Formula & Case & Theory & Remark & ¹⁷O quadrupolar coupling constant C_Q [MHz] \\
\hline
amorphous InGaZnO4 (cooled at 3 K/ps) & O atom (bonded to 1 In and 3 Zn; 2.79 Å from the defect) at an O vacancy (charge +2; the missing O was bonded to 3 In; nearest metals In at 2.2 Å, In at 2.3 Å, In at 2.4 Å, Zn at 2.8 Å and Ga at 3.4 Å) & HSE06 on r²SCAN geometries & such values missed their lab check; a learned potential made the glass; includes a lasting rearrangement of the glass; the sign means little, as η is near 1 & 2.85 \\